Computed values

r2SCAN gives ErOsSi (space group P-62m) a formation energy per atom of -0.75 eV/atom.

r2SCAN predicts that rhombohedral YbAgO$_{2}$ (ytterbium silver oxide) (space group R$\bar{3}$m) has a mass per unit volume of 8.23 g/cm³, an E$_{hull}$ (compound itself excluded from the hull) of -15 meV/atom and an E$_{coh}$ per atom of 4.88 eV/atom.

PBE phonon scattering with HSE06-matched bands in an energy-diffusion equation gives 1.45 µm of Al3GaSb4, doped to 1e15 cm⁻³ a drift velocity of electrons at breakdown of 0.467 10⁷ cm/s.

PBE predicts that YAc3 (space group Pm-3m) has a mass per unit volume of 7.67 g/cm³, an E$_{coh}$ per atom of 3.78 eV/atom and a DOS at E$_{F}$ of 1.39 per eV per atom.

r2SCAN gives hexagonal In$_{3}$Zr$_{4}$N$_{3}$ (indium zirconium nitride) (space group P$\bar{6}$m2) (ISPIN = 1) a formation energy per atom of -1.17 eV/atom.

Quantum ESPRESSO (PBE) predicts that a layer of sphalerite-structure AlGaN$_{2}$ 20 micrometres thick containing 2 × 10¹⁵ dopants per cubic centimetre has a breakdown voltage (BV) of 3410 V, a critical electric field of 2.12 MV/cm, a log10 tunneling leakage at breakdown of -8.66 A/cm² and a field strength for an electron impact ionisation rate of 10⁴ per cm of 3.22 MV/cm.

PBEsol predicts that ErScRu2 (space group P4/mmm) has a volume per atom of 17.0 Å³ per atom.

r2SCAN predicts that cubic Li-Mg-Au-Sn compound LiMgAuSn (space group F$\bar{4}$3m) has a formation energy per atom of -0.42 eV/atom.

r2SCAN gives tetragonal Eu$_{2}$O$_{2}$I (space group I4/mmm) a formation energy per atom of -2.89 eV/atom.

DD-r2SCANH gives LiTiO(PO4) (space group Pna21) an E$_{g}$^dir − E$_{g}$ (DD-r2SCANH) of 0.02 eV.

r2SCAN predicts that tetragonal LaCu$_{2}$P$_{2}$ (lanthanum copper phosphide) (space group P4/nmm) has a volume per atom of 16.8 Å³ per atom.

PBE gives the H$_{2}$N–Si(NH)–CH$_{2}$–Si–F dimer under +0.5% strain a sum of the strain and steric energies of 1.16 eV per dimer.

r2SCAN+rVV10 gives tetragonal Sr$_{4}$Bi$_{2}$O (strontium bismuth oxide) (space group I4/mmm) a volume per atom of 31.2 Å³ per atom.

r2SCAN+rVV10 gives a monoclinic ThTeO$_{4}$(100) slab (space group P2$_{1}$/c) a VBM depth below vacuum (semi-local functional) of 5.82 eV and a semilocal EA of 1.85 eV.

HSE (33% exact exchange) defect energies in mass action predicts that a crystal of AlSb with zinc doping of 10^18.8 per cm³, thermally annealed at 400 °C following 800 °C growth at anion share 0.9 under hydrogen at 10^−1 bar has a base-10 logarithm of the hole concentration per cm³ of 18.79 and a dopant chemical potential relative to saturation of -0.620 eV.

r2SCAN+rVV10 predicts that monoclinic Sr$_{2}$AlH$_{4}$I$_{3}$ (space group Pc) has a mass per unit volume of 3.63 g/cm³ and an E$_{coh}$ per atom of 3.13 eV/atom.

Our DFT code (LDA, charged gate) gives H|Si1Ge2Si1|NC at −2% strain with 10.5×10¹² electrons per cm² an electric-field-induced band gap shift of -49 meV, a voltage on the gate of 1.72 V and a capacitance-equivalent SiO₂ thickness of 1.67 nm.

r2SCAN predicts that triclinic Cs$_{3}$Rb$_{4}$GdO$_{5}$ (cesium rubidium gadolinium oxide) (space group P1) has a formation energy per atom of -1.62 eV/atom.

RPBE gives the Os overlayer on Co/Rh(111) held at 10000 Pa and 80 °C (remark: counted from water less hydrogen) a ΔE(O*) of -0.14 eV.

RPBE gives the (113) surface of La2Pt2InSnGe2 (space group Amm2) a H adsorption energy (RPBE) of -0.04 eV, an E$_{ads}$ of CH$_{3}$ (RPBE) of 0.74 eV and a relative adsorption energy E$_{ad}$(H) − E$_{ad}$(CH$_{3}$) at the RPBE level of -0.77 eV.

HSE (33% exact exchange) with charged-cell correction gives a crystal of GeO$_{2}$ with gallium doping of 10^15 per cm³, thermally annealed at 1000 °C following 1100 °C growth at anion share 1 under hydrogen at 10^0 bar (remark: hydrogen from H2 or its compound with the anion, whichever gives it the lower chemical potential) an acceptor ionization energy of 0.682 eV.

r2SCAN predicts that KPt2Si (space group P-3m1) has a mass per unit volume of 7.87 g/cm³, an E$_{coh}$ per atom of 4.62 eV/atom and a DOS at E$_{F}$ of 0.30 per eV per atom.

r2SCAN gives HfO2: monoclinic HfO2 with 1 Al added, and 1 Hf and 2 O removed, in charge state +1, structure 6b77eb an energy change from the start of -0.37 eV.

r2SCAN+rVV10 gives the (001) surface of Ta7Mo2Sb (space group P4/nmm) a surface formation energy of 0.37 J m⁻².

r2SCAN gives cubic Rb$_{2}$HfTeO$_{6}$ (space group Fm$\bar{3}$m) a volume per atom of 13.3 Å³ per atom.

PBE gives TiC on 1.8 nm HfO2 and 0.7 nm SiO2, oxygen plane with 2 N, contact plane with 4 Al, second plane with 2 B a separation work of 4.37 J m⁻².

ΔSCF with r2SCAN predicts that hexagonal boron nitride with C replacing B at (0,0), (0,1), (0,2), (1,2) and replacing N at (-1,-1), (0,-1), (0,0), (0,1) has a ground-state-to-triplet energy gap of 0.645 eV.

r2SCAN predicts that monoclinic EuAlF$_{5}$ (europium aluminum fluoride) (space group C2/m) has a calculated E$_{g}$ (direct) of 1.69 eV.

VASP (PBE) gives Pd(100) strained by +2% and exposed to Au at a flux of 0.1 ML/s at 350 K a terrace diffusion barrier of 0.644 eV, a step-down diffusion barrier of 0.518 eV, a decimal logarithm of the island density per square centimetre of 12.73, a seed-layer fraction not covered at 1 monolayers of 3.34 % and a proportion of atoms substituted into the seed layer by exchange of 0.5 %.

r2SCAN predicts that BaSc2Cu3 (space group I4/mmm) has a formation energy per atom of -0.04 eV/atom.

r2SCAN+rVV10 gives Cs3YBi2 (space group Ibam) a formation energy per atom of -0.73 eV/atom.

r2SCAN gives TiN: the TiN(001) surface with 1 N, 1 O and 2 H added, structure 322842 an energy change from the start of -5.76 eV.